Calculated properties

orthorhombic Bi2Sc3Se in Fddd by r2SCAN => surface energy γ of the lowest-energy face in its most stable termination 0.43 J/m2, work function of the most stable termination of the lowest-energy surface 3.67 eV
tetragonal Zr2RbOTe2 in P4/mmm by PBEsol => surface energy γ of the lowest-energy face in its most stable termination 0.21 J/m2, work function of the most stable termination of the lowest-energy surface 1.21 eV
trigonal HfLa2N3 in P-3m1 by r2SCAN => surface energy γ of the lowest-energy face in its most stable termination 0.77 J/m2, work function of the most stable termination of the lowest-energy surface 1.48 eV
orthorhombic Ga4Y4Ba in Pmmn by r2SCAN+rVV10 => surface energy γ of the lowest-energy face in its most stable termination 0.36 J/m2, work function of the most stable termination of the lowest-energy surface 2.44 eV
tetragonal Al4BaNa2Si4 in I4/mmm by r2SCAN => surface energy γ of the lowest-energy face in its most stable termination 0.27 J/m2, work function of the most stable termination of the lowest-energy surface 2.29 eV
Ba2Sc12Pd10CuSb12S2 in Pmm2 by r2SCAN => surface energy γ of the lowest-energy face in its most stable termination 0.84 J/m2
tetragonal Au2Cu9Ge in P4/mmm by r2SCAN => surface energy γ of the lowest-energy face in its most stable termination 1.17 J/m2, work function of the most stable termination of the lowest-energy surface 4.74 eV
tetragonal In13Cd2Pt8LiCs in P4/nmm by r2SCAN+rVV10 => surface energy γ of the lowest-energy face in its most stable termination 0.19 J/m2, work function of the most stable termination of the lowest-energy surface 1.44 eV
tetragonal AuCu4PdCsP2 in P4/mmm by r2SCAN => surface energy γ of the lowest-energy face in its most stable termination 0.31 J/m2, work function of the most stable termination of the lowest-energy surface 1.09 eV
Hf2AlB6 in P6/mmm, element: Al by r2SCAN => surface energy γ of the lowest-energy face in its most stable termination 1.33 J/m2, work function of the most stable termination of the lowest-energy surface 4.59 eV, top-view Al coverage of the most stable facet 95 %
tetragonal Ru3Ta2La in P4/mmm by r2SCAN => surface energy γ of the lowest-energy face in its most stable termination 0.83 J/m2, work function of the most stable termination of the lowest-energy surface 2.04 eV
CsLaCu4As4 in P4/mmm by r2SCAN => surface energy γ of the lowest-energy face in its most stable termination 0.28 J/m2